{"formula": "intergranular titanium diffusion along the Σ3(111)[1-10] symmetrical tilt boundary in fcc aluminum", "xc": "RPBE", "remark": "the same calculation in r2SCAN missed its lab check", "vacancy-mediated migration barrier of substitutional Ti on Al sites along [1-10], as an Ti–vacancy pair [eV]": 1.50, "vacancy-mediated migration barrier of substitutional Ti on Al sites along [11-2], as an Ti–vacancy pair [eV]": 1.50}